Simulation summary

N vacancy near the heterointerface of Al0.25Ga0.75N grown pseudomorphically on GaN(0001), 6.0 Å into the Al0.25Ga0.75N from interface 1, the Ga face, (0001), of GaN against Al0.25Ga0.75N, total charge +2, reaction: H in the N vacancy → the vacancy + H on a nearby anion
functional: DFT (r2SCAN)
remark: one path at one site in one model; only H's modes are counted; not checked against measurements
ΔZPE of the forward barrier for H: 0.005 eV
zero-point energy correction to the forward activation energy, with deuterium: 0.004 eV
zero-point vibrational energy correction to the reverse activation barrier, ordinary hydrogen (¹H): -0.161 eV
ZPE(transition state) − ZPE(final state) for deuterium: -0.114 eV
zero-point energy of the products minus that of the reactants, with hydrogen: 0.166 eV
zero-point energy correction to the reaction energy, with deuterium: 0.117 eV

near-interface Si-O bond (regular, non-defective) in the SiO2/Si0.5Ge0.5(001) stack, Si0.5Ge0.5 strained to Si, 0.6 Å into the Si0.5Ge0.5 from interface 1, total charge 0, reaction: Si-O + NH3 → Si-NH2 + H-O
functional: DFT (r2SCAN)
remark: one path at one site in one model; the bonds that change differ from those named; more than one step, with one saddle converged; only H's modes are counted; not checked against measurements
ΔZPE of the forward barrier for H: -0.161 eV
zero-point energy correction to the forward activation energy, with deuterium: -0.114 eV
zero-point vibrational energy correction to the reverse activation barrier, ordinary hydrogen (¹H): -0.123 eV
ZPE(transition state) − ZPE(final state) for deuterium: -0.087 eV
zero-point energy of the products minus that of the reactants, with hydrogen: -0.038 eV
zero-point energy correction to the reaction energy, with deuterium: -0.027 eV

SiO2 layer on Si(001), Si dangling bond (backed by three Si, a model of the Pb1 centre) near the interface, 0.6 Å into the Si from interface 2, total charge 0, reaction: Si-H + H2S → Si-SH + H2
functional: DFT (r2SCAN)
remark: one path at one site in one model; the reactants have a lower arrangement; only H's modes are counted; not checked against measurements
ΔZPE of the forward barrier for H: -0.113 eV
zero-point energy correction to the forward activation energy, with deuterium: -0.080 eV
zero-point vibrational energy correction to the reverse activation barrier, ordinary hydrogen (¹H): -0.042 eV
ZPE(transition state) − ZPE(final state) for deuterium: -0.030 eV
zero-point energy of the products minus that of the reactants, with hydrogen: -0.071 eV
zero-point energy correction to the reaction energy, with deuterium: -0.050 eV

Sb_2O≡Ga• centre near the interface of Al2O3 on Ga-terminated GaSb(001), 0.2 Å into the GaSb from interface 1, the upper cation-terminated (001) face of GaSb against Al2O3, total charge 0, reaction: Ga• + H2O → Ga-OH + H
functional: DFT (r2SCAN)
remark: one path at one site in one model; more than one step, with one saddle converged; the released atom ends up bonded, not free; the reactants have a lower arrangement; the products have a lower arrangement; only H's modes are counted, with one too many at the saddle; not checked against measurements
ΔZPE of the forward barrier for H: -0.159 eV
zero-point energy correction to the forward activation energy, with deuterium: -0.113 eV
zero-point vibrational energy correction to the reverse activation barrier, ordinary hydrogen (¹H): -0.029 eV
ZPE(transition state) − ZPE(final state) for deuterium: -0.021 eV
zero-point energy of the products minus that of the reactants, with hydrogen: -0.130 eV
zero-point energy correction to the reaction energy, with deuterium: -0.092 eV

a regular Al-O bond near the interface of amorphous Al2O3 on amorphous Si3N4, 1.1 Å into the amorphous Al2O3 from interface 1, total charge 0, reaction: Al-O + H2 → Al-H + H-O
functional: DFT (r2SCAN)
remark: one path at one site in one model; only H's modes are counted, with one too many at the saddle; not checked against measurements
ΔZPE of the forward barrier for H: 0.055 eV
zero-point energy correction to the forward activation energy, with deuterium: 0.039 eV
zero-point vibrational energy correction to the reverse activation barrier, ordinary hydrogen (¹H): -0.042 eV
ZPE(transition state) − ZPE(final state) for deuterium: -0.029 eV
zero-point energy of the products minus that of the reactants, with hydrogen: 0.097 eV
zero-point energy correction to the reaction energy, with deuterium: 0.069 eV

a regular Si-O bond near the interface of HfO2/SiO2 on Si0.75Ge0.25(001) strained to Si, 1.7 Å into the amorphous SiO2 from interface 1, the upper (001) face of Si0.75Ge0.25 against SiO2, total charge 0, reaction: among the atoms of Si-O + H2, a step that breaks Hf-H and H-H and forms O-H and Si-H
functional: DFT (r2SCAN)
remark: one path at one site in one model; a more direct path may be much lower; only H's modes are counted; not checked against measurements
ΔZPE of the forward barrier for H: 0.025 eV
zero-point energy correction to the forward activation energy, with deuterium: 0.017 eV
zero-point vibrational energy correction to the reverse activation barrier, ordinary hydrogen (¹H): -0.132 eV
ZPE(transition state) − ZPE(final state) for deuterium: -0.093 eV
zero-point energy of the products minus that of the reactants, with hydrogen: 0.157 eV
zero-point energy correction to the reaction energy, with deuterium: 0.111 eV

regular O atom near the interface of SiO2 on Si0.75Ge0.25(001) strained to Si, 0.5 Å into the amorphous SiO2 from interface 1, total charge +1, reaction: H in a bond of the channel → H on the interface's O
functional: DFT (r2SCAN)
remark: one path at one site in one model; the reactants have a lower arrangement; only H's modes are counted; not checked against measurements
ΔZPE of the forward barrier for H: -0.072 eV
zero-point energy correction to the forward activation energy, with deuterium: -0.051 eV
zero-point vibrational energy correction to the reverse activation barrier, ordinary hydrogen (¹H): -0.179 eV
ZPE(transition state) − ZPE(final state) for deuterium: -0.126 eV
zero-point energy of the products minus that of the reactants, with hydrogen: 0.107 eV
zero-point energy correction to the reaction energy, with deuterium: 0.076 eV

O dangling bond (backed by one Al and one H) near the interface of amorphous Al2O3 on monolayer WSe2, 0.9 Å into the amorphous Al2O3 from interface 2, total charge 0, reaction: O-H + H′2 → O-H′ + HH′
functional: r2SCAN+rVV10
remark: one path at one site in one model; an end point may not be fully relaxed; only H's modes are counted; not checked against measurements
ΔZPE of the forward barrier for H: -0.097 eV
zero-point energy correction to the forward activation energy, with deuterium: -0.069 eV
zero-point vibrational energy correction to the reverse activation barrier, ordinary hydrogen (¹H): -0.097 eV
ZPE(transition state) − ZPE(final state) for deuterium: -0.069 eV
zero-point energy of the products minus that of the reactants, with hydrogen: 0.000 eV
zero-point energy correction to the reaction energy, with deuterium: 0.000 eV

Si dangling bond with three Si back-bonds in the near-interface region of Si(001) covered by Al2O3, 0.5 Å into the Si from interface 2, the lower (001) face of Si against Al2O3, total charge 0, reaction: Si-H + H′2 → Si-H′ + HH′
functional: DFT (r2SCAN)
remark: one path at one site in one model; only H's modes are counted; the same calculation in HSE06 missed its lab check
ΔZPE of the forward barrier for H: -0.049 eV
zero-point energy correction to the forward activation energy, with deuterium: -0.035 eV
zero-point vibrational energy correction to the reverse activation barrier, ordinary hydrogen (¹H): -0.058 eV
ZPE(transition state) − ZPE(final state) for deuterium: -0.041 eV
zero-point energy of the products minus that of the reactants, with hydrogen: 0.009 eV
zero-point energy correction to the reaction energy, with deuterium: 0.006 eV

missing O atom near the interface of a GeO2 film on Ge(001), 2.1 Å into the amorphous GeO2 from interface 1, total charge 0, reaction: Ge-Ge + H2O → Ge-OH + H-Ge
functional: DFT (r2SCAN)
remark: one path at one site in one model; r2SCAN's zero-point terms may not suit the hybrids; only H's modes are counted, with one too many at the saddle; not checked against measurements
ΔZPE of the forward barrier for H: -0.048 eV
zero-point energy correction to the forward activation energy, with deuterium: -0.034 eV
zero-point vibrational energy correction to the reverse activation barrier, ordinary hydrogen (¹H): 0.050 eV
ZPE(transition state) − ZPE(final state) for deuterium: 0.035 eV
zero-point energy of the products minus that of the reactants, with hydrogen: -0.098 eV
zero-point energy correction to the reaction energy, with deuterium: -0.070 eV

Si dangling bond back-bonded to two C and one O near the SiO2/3C-SiC(001) interface, 0.8 Å into the 3C-SiC from interface 1, total charge 0, reaction: Si• + HF → Si-F + H
functional: DFT (r2SCAN)
remark: one path at one site in one model; the released atom ends up bonded, not free; only H's modes are counted, with one too many at the saddle; not checked against measurements
ΔZPE of the forward barrier for H: -0.080 eV
zero-point energy correction to the forward activation energy, with deuterium: -0.057 eV
zero-point vibrational energy correction to the reverse activation barrier, ordinary hydrogen (¹H): -0.082 eV
ZPE(transition state) − ZPE(final state) for deuterium: -0.058 eV
zero-point energy of the products minus that of the reactants, with hydrogen: 0.002 eV
zero-point energy correction to the reaction energy, with deuterium: 0.001 eV

reaction Ru(CH2CHCHCH2)(PhEt)* → Ru(CH2CHCHCH2)* + PhEt* on Ru(0001) precovered with 3.8 NH per nm², 1.59 nm² cell, PhEt: ethylbenzene
functional: rev-vdW-DF2
zero-point energy correction to the forward activation energy: -0.03 eV

V_O defect in the interface region of a-Hf0.5Zr0.5O2 on a-SiO2, 1.3 Å into the amorphous Hf0.5Zr0.5O2 from interface 2, total charge +1, reaction: H in the O vacancy → the vacancy + H on a nearby anion
functional: DFT (r2SCAN)
remark: one path at one site in one model; only H's modes are counted, with one too many at the saddle; not checked against measurements
ΔZPE of the forward barrier for H: 0.048 eV
zero-point energy correction to the forward activation energy, with deuterium: 0.034 eV
zero-point vibrational energy correction to the reverse activation barrier, ordinary hydrogen (¹H): -0.044 eV
ZPE(transition state) − ZPE(final state) for deuterium: -0.031 eV
zero-point energy of the products minus that of the reactants, with hydrogen: 0.092 eV
zero-point energy correction to the reaction energy, with deuterium: 0.065 eV

ordinary Si-N bond near the interface of Si4O5N2 with Si(001), 0.9 Å into the Si from interface 1, total charge 0, reaction: Si-N + H2 → Si-H + H-N
functional: DFT (r2SCAN)
remark: one path at one site in one model; only H's modes are counted; not checked against measurements
ΔZPE of the forward barrier for H: -0.068 eV
zero-point energy correction to the forward activation energy, with deuterium: -0.048 eV
zero-point vibrational energy correction to the reverse activation barrier, ordinary hydrogen (¹H): -0.118 eV
ZPE(transition state) − ZPE(final state) for deuterium: -0.083 eV
zero-point energy of the products minus that of the reactants, with hydrogen: 0.049 eV
zero-point energy correction to the reaction energy, with deuterium: 0.035 eV

reaction Ni(iPr-amd)2* → Ni(CH3CH(CH2)NC(CH3)NCH(CH3)CH3)(iPr-amd)* + H* on Al/Ni-terminated NiAl(110) precovered with 12.2 Al per nm², 1.64 nm² cell, iPr-amd: N,N'-diisopropylacetamidinate
functional: rev-vdW-DF2
remark: the surface itself rearranges
zero-point energy correction to the forward activation energy: -0.20 eV

O vacancy near the o-Hf0.5Zr0.5O2(100)/a-Al2O3 interface, 2.1 Å into the orthorhombic Hf0.5Zr0.5O2 from interface 1, total charge +1, reaction: H in the O vacancy → the vacancy + H on a nearby anion
functional: DFT (r2SCAN)
remark: one path at one site in one model; the end is hardly a minimum; only H's modes are counted; not checked against measurements
ΔZPE of the forward barrier for H: 0.054 eV
zero-point energy correction to the forward activation energy, with deuterium: 0.038 eV
zero-point vibrational energy correction to the reverse activation barrier, ordinary hydrogen (¹H): -0.005 eV
ZPE(transition state) − ZPE(final state) for deuterium: -0.004 eV
zero-point energy of the products minus that of the reactants, with hydrogen: 0.059 eV
zero-point energy correction to the reaction energy, with deuterium: 0.042 eV

a Ga dangling bond (backed by three As) near the interface of HfO2 on GaAs(110), 1.0 Å into the GaAs from interface 2, the lower (110) face of GaAs against HfO2, total charge 0, reaction: Ga• + NH3 → Ga-NH2 + H
functional: DFT (r2SCAN)
remark: one path at one site in one model; the released atom ends up bonded, not free; only H's modes are counted; not checked against measurements
ΔZPE of the forward barrier for H: -0.200 eV
zero-point energy correction to the forward activation energy, with deuterium: -0.142 eV
zero-point vibrational energy correction to the reverse activation barrier, ordinary hydrogen (¹H): -0.066 eV
ZPE(transition state) − ZPE(final state) for deuterium: -0.047 eV
zero-point energy of the products minus that of the reactants, with hydrogen: -0.134 eV
zero-point energy correction to the reaction energy, with deuterium: -0.095 eV